DFT results

[r2SCAN+D4] antimony trichloride difluoride (I-4, tetragonal): net moment = 0.00 μB per atom
[DFT (r2SCAN)] Na-Ca-In compound NaCaIn4 (P-6m2, hexagonal): net moment = 0.00 μB per atom
[DFT (r2SCAN)] ZnGa2GeN4 (I-42m, tetragonal): net moment = 0.00 μB per atom
[DFT (r2SCAN)] Ca2Cu3SbO6 (R-3c): net moment = 0.00 μB per atom
[r2SCAN+rVV10] ordered InAs0.75P0.25 (P-43m, cubic): net moment = 0.00 μB per atom
[r2SCAN+U] barium iron oxide (Ba8Fe8O21) (P1, triclinic): net moment = 0.00 μB per atom
[optB86b-vdW] Zn2In2S5 (R3m): net moment = 0.00 μB per atom
[DFT (r2SCAN)] calcium lanthanum nitride (Ca2LaN) (I4/mmm, tetragonal) (remark: the magnetic order is undecided): net moment = 0.04 μB per atom